DFT-PBE gives anatase HfO2 (remark: doubtful: it includes the strain energy of another functional's geometry) an energy relative to the Pbca structure of -25.76 meV/atom.
rSCAN gives rutile (TiO2) (remark: doubtful: it includes the strain energy of another functional's geometry) an energy relative to the Pbca structure of 6.62 meV/atom.